Computed values

gaseous CrOCl3, name: trichlorooxochromium by binary-encounter-Bethe (BEB) theory on G0W0 levels//ωB97X-D3(BJ) (remark: not checked against measurements) -> 100 eV total electron ionisation (EI) cross-section 14.1 Å², 200 eV total electron ionisation (EI) cross-section 11.4 Å², 500 eV total electron ionisation (EI) cross-section 6.86 Å², 1000 eV total electron ionisation (EI) cross-section 4.19 Å²